Calculated properties

Calculations on glassy ZnO-MgO (molar ratio 71:29) with r²SCAN with HSE06's shift (remark: a learned potential made the glass) yield a refractive index at 633 nm of 1.958. Calculations on amorphous Zn74In16W10 oxide with r²SCAN with HSE06's shift (remark: a learned potential made the glass) yield a refractive index at 633 nm of 2.108. Calculations on glassy H<sub>37</sub>N<sub>26</sub>Si<sub>37</sub> (2.243 g/cm3) with r²SCAN with HSE06's shift (remark: a learned potential made the glass; this method failed a lab check: refractive index) yield a refractive index at 633 nm of 2.206. Calculations on amorphous B34Si29N21H16 at 2.310 g/cm³ with r²SCAN with HSE06's shift (remark: a learned potential made the glass; this method failed a lab check: refractive index) yield a refractive index at 633 nm of 3.047. With r²SCAN with HSE06's shift, we obtain for glassy C<sub>13</sub>H<sub>12</sub>N<sub>5</sub>Si<sub>70</sub> (2.350 g/cm3) (remark: a learned potential made the glass; this method failed a lab check: refractive index) a refractive index at 633 nm of 3.559. Calculations on glassy SnO<sub>2</sub>–Ga<sub>2</sub>O<sub>3</sub>–GeO<sub>2</sub> (69.5 mol% SnO<sub>2</sub>, 19.8 mol% Ga<sub>2</sub>O<sub>3</sub>, 10.8 mol% GeO<sub>2</sub>) with r²SCAN with HSE06's shift (remark: a learned potential made the glass) yield a refractive index at 633 nm of 2.006. Calculations on glassy Ga<sub>2</sub>O<sub>3</sub>–Al<sub>2</sub>O<sub>3</sub>–ZnO (54.8 mol% Ga<sub>2</sub>O<sub>3</sub>, 19.1 mol% Al<sub>2</sub>O<sub>3</sub>, 26.1 mol% ZnO) with r²SCAN with HSE06's shift (remark: a learned potential made the glass) yield a refractive index at 633 nm of 1.841. With r²SCAN with HSE06's shift, we obtain for glassy SnO<sub>2</sub>–Al<sub>2</sub>O<sub>3</sub>–SiO<sub>2</sub> (60 mol% SnO<sub>2</sub>, 17.6 mol% Al<sub>2</sub>O<sub>3</sub>, 22.4 mol% SiO<sub>2</sub>) (remark: a learned potential made the glass) a refractive index at 633 nm of 1.868.